First-principles data

formula, symmetry, method, result
Fe2Rh4ZnGa, P4/mmm, DFT-r2SCAN, unscreened intraband plasma energy 4.25 eV; energy of the lowest plasmon mode 17.73 eV; fraction of incident sunlight absorbed by an opaque specimen 43 %; visible light transmission (VLT) through a 10 nm film 13 %; spectral extent of optical hyperbolicity 0.00 eV; average interband ε₂ between 800 and 2500 nm 18
MnPtAuZn, I-4m2, DFT-r2SCAN, electronic density of states N(E_F) with SO coupling 0.24 per eV per atom
Fr3AuSe2, R-3c, r2SCAN+rVV10, V_zz(Fr) 13.0 ×10²¹ V/m²; quadrupole asymmetry parameter for francium 0.81; V_zz(Se) 22.9 ×10²¹ V/m²; quadrupole asymmetry parameter for selenium 0.00
BaInBi2, P4/mmm, r2SCAN+rVV10, minimum Ba–In interatomic distance 3.58 angstrom; nearest-neighbour spacing d(Bi–Bi) 3.58 angstrom
MnIr3, C2/m, DFT-r2SCAN, formation enthalpy -0.23 eV/atom
MgMoFe4, F-43m, DFT-r2SCAN, N(E_F) 0.56 per eV per atom
Nb3SiS6, P6_322, DFT-r2SCAN, optical reflectivity R at 450 nm 44 %; optical reflectivity R at 550 nm 45 %; optical reflectivity R at 633 nm 44 %; optical reflectivity R at 650 nm 43 %
La2IrPt3As4, P-4m2, DFT-r2SCAN, average volume of lanthanum atoms by Bader partitioning 20.9 Å3; average volume of iridium atoms by Bader partitioning 21.2 Å3; average volume of platinum atoms by Bader partitioning 21.3 Å3; average volume of arsenic atoms by Bader partitioning 17.2 Å3
CoRh5Ga6, Immm, DFT-r2SCAN, net spin moment 0.00 μ_B/atom
Ca2Pd5Ga4, Fmmm, DFT-r2SCAN, imaginary part of the dielectric constant due to interband transitions at 0.5 eV 90; imaginary part of the dielectric constant due to interband transitions at 0.75 eV 56; imaginary part of the dielectric constant due to interband transitions at 1 eV 43; imaginary part of the dielectric constant due to interband transitions at 1.25 eV 26; imaginary part of the dielectric constant due to interband transitions at 1.5 eV 18; imaginary part of the dielectric constant due to interband transitions at 2 eV 12
TlBaMnBr5, C2/c, r2SCAN+U+rVV10, theoretical E_g 4.32 eV
Y5Mg4Ru4, I4/m, DFT-r2SCAN, volume-normalized absorption cross section of a small nanosphere in water (400–700 nm) 13 μm²/μm³; volume-normalized absorption cross section of a small nanosphere in water (700–1350 nm) 3.9 μm²/μm³
Ba2PdAuP2, P-6m2, r2SCAN+rVV10, theoretical E_g 0.00 eV
Rb3Ba2PaO6, C2/m, DFT-r2SCAN, average volume per atom 20.7 A^3/atom
Ba7Al4Si9, Fmm2, DFT-r2SCAN, incompressibility 46 GPa
Rb2Li4Gd4S9, C2/m, DFT-r2SCAN, effective mass of electrons 0.95 m_0